r2SCAN + T-matrix and Boltzmann transport run on diamond (C), substitutional Cr (Cr_C), 1 × 10²⁰ cm⁻³ defects in the -1 charge state, 1 unpaired electron each, excluding scattering by free carriers (remark: this method missed its lab check on dopants that give free carriers; leaves out scattering by the defect's spin or reorientation; rough, as its electronic state depends on the k-points) finished: defect contribution to the mean phonon scattering rate at 4 THz = 1.3 ns⁻¹, defect contribution to the mean phonon scattering rate at 6 THz = 22 ns⁻¹, defect contribution to the mean phonon scattering rate at 8 THz = 580 ns⁻¹, defect contribution to the mean phonon scattering rate at 12 THz = 76 ns⁻¹, defect contribution to the mean phonon scattering rate at 16 THz = 150 ns⁻¹, defect contribution to the mean phonon scattering rate at 24 THz = 110 ns⁻¹
r2SCAN+rVV10 run on NbOI₂-type monolayer of NbOClI (Cl above, I below), antipolar form, alternate rows of cells reversed, at the polar phase's lattice (remark: not checked against measurements) finished: energy change on going from the polar form to this one = 0.0 meV per 8-atom cell
transition-state theory with Eckart tunneling on r2SCAN-D4//ωB97X-D3(BJ) run on formation of Ta(N(CH₃)₂)(CH₃)₃Cl and SiH₃Cl from Ta(CH₃)₃Cl₂ and SiH₃N(CH₃)₂ by gas-phase ligand exchange (remark: not checked against measurements) finished: log10 of the high-pressure-limit rate constant (cm³ molecule⁻¹ s⁻¹) at 100 °C = -28.0, log10 of the high-pressure-limit rate constant (cm³ molecule⁻¹ s⁻¹) at 200 °C = -25.5, log10 of the high-pressure-limit rate constant (cm³ molecule⁻¹ s⁻¹) at 300 °C = -23.9, log10 of the high-pressure-limit rate constant (cm³ molecule⁻¹ s⁻¹) at 400 °C = -22.7
r2SCAN ΔSCF run on wurtzite AlN, Mg-Y pair (Mg_Al–Y_Al), charge -1, atom: Y with 5 N at 2.12 to 2.90 Å, part of the defect (remark: such values missed their lab check, which had only other elements) finished: Y 3d core-level binding energy shift relative to substitutional Y on the Al site in charge state 0 = -0.66 eV, initial-state contribution to the Y 3d core-level shift relative to substitutional Y on the Al site in charge state 0 = -0.65 eV, final-state component of the Y 3d CLS (vs. Y_Al with q = 0) = -0.01 eV
r2SCAN+rVV10 run on BCl₃ on GaN(0001) with 0.75 Cl per top Ga atom, molecularly adsorbed at 0.95 per nm² (remark: distant slab atoms move, so it may depend on the cell's size; the slab has an unscreened polarization field) finished: E_def(surface) = 0.00 eV, E(adsorbate in adsorbed geometry) − E(relaxed free adsorbate) = 0.00 eV, adsorbate-surface interaction energy E_int at the adsorbed geometry = -0.31 eV, E_ads,nl (nonlocal dispersion part of the adsorption energy) = -0.23 eV, change in zero-point vibrational energy on adsorption = 0.01 eV, highest harmonic wavenumber of the adsorbate = 945 cm⁻¹
DD-RSH-CAM run on AlGa₃P₄ [P-43m], substitutional As impurity at the Ga site (As_Ga), alloy with ordered site occupancies finished: luminescence band width at room temperature for capture of a hole by the defect with charge 0 = 0.24 eV
PBEsol ΔSCF on r2SCAN+rVV10 geometries run on OH-terminated m-ZrO₂(001) (7.5 bridging OH nm⁻²), C atom (in C9H21O3Ti; bonded to H, O and 2 C; one of 3 alike) of the adsorbed product of the step O-H* + Ti(OiPr)4 → O-Ti(OiPr)3* + iPrOH, adsorption density 0.93 nm⁻² (remark: its lab check passed, but had no case like this; the product may have lower forms) finished: C 1s core ionization energy (relative to the vacuum level of the surface with no adsorbate, calibrated using one experimental peak) = 291.35 eV
r2SCAN on r2SCAN+rVV10 geometries run on glassy GeS₂, reaction Ge-S + HBr → Ge-Br + H-S of one molecule with one Ge-S bond, for one 2.35 Å Ge–S bond chosen for its low-energy transition state, attacked Ge coordinated by 2 S, leaving S by 2 Ge, Ge–S–Ge angle 83° (remark: not checked against measurements; a learned potential made the glass) finished: pre-reaction complex (PRC) formation energy from the free gas molecule and the empty glass host = 0.13 eV
r2SCAN on r2SCAN+rVV10 geometries run on clean (110)-oriented InP surface, Al atom (in C2H6Al; bonded to 2 C, and to 2 P of the surface) of the adsorbed product of the step AlMe3 → AlMe2* + Me*, adsorption density 0.68 nm⁻² (remark: the product may have lower forms) finished: initial-state Bader charge of Al (no core hole) = 2.20 e, Bader charge of Al with the core hole (hole charge included) = 1.84 e, Bader electrons gained by the adsorbate upon core-hole creation (overestimates the charge transfer) = 0.87
HISS run on germanium interstitial (Ge_i) in the vicinity of the interface between HfO₂/SiO₂ and Si₀.₇₅Ge₀.₂₅(001) coherently strained to silicon, 1.4 Å into the amorphous SiO2 from interface 4, the lower (001) face of Si0.75Ge0.25 against SiO2, bonded to 3 O at charge +2, bonded to 1 H + 1 O + 2 Si at charge 0 (remark: one site in one model; one charge is only metastable; the defect moves or rebonds away from this site; not converged with the cell's size; its depth differs with its charge; the same calculation in HSE06 missed its lab check) finished: thermodynamic charge transition level ε(+1/0) referenced to the Si₀.₇₅Ge₀.₂₅ valence band maximum = -2.14 eV
PBEsol ΔSCF on r2SCAN+rVV10 geometries run on Si(100)-(2×1), with one H on each dimer atom, Ni atom (in C5H5Ni; bonded to 5 C, and to 3 Si of the surface) of the adsorbed product of the step Si-H* + NiCp2 → Si-Ni(C5H5)* + CpH, coverage 0.85 per nm² (remark: its lab check passed, but had no case like this; its calibration, in a metal, may not carry over; the product may have lower forms; less sure for a transition metal in a compound) finished: Ni 2p3/2 core ionization energy (relative to the vacuum level of the surface with no adsorbate, calibrated using one experimental peak) = 858.03 eV
r2SCAN on r2SCAN+rVV10 geometries run on Si₀.₅Ge₀.₅(100)(2×1) surface with one chlorine atom bonded to each end of every dimer, surface Si atom (bonded to Si and 2 Ge, and to C of the adsorbate; 2.0 Å below the adsorbate-free surface's top heavy atom) beside reacted MgCp2 (turned into C10H10ClMg (with Cl from the slab, on Cl and Si)), adsorption density 0.82 nm⁻² (remark: one random arrangement of the alloy; other products may be lower) finished: initial-state Bader charge of Si (no core hole) = 1.05 e, Bader charge of Si with the core hole (hole charge included) = -0.08 e